With PET-MAD-S 1.6 (machine-learned potential), we obtain for rhombohedral ZnMgSeTe (R3m) a volume of 27.6 Å³/atom. Calculations on Ni2InSn3 (P42/mcm) with PET-OMat-S (machine-learned potential) yield a volume of 20.4 Å³/atom.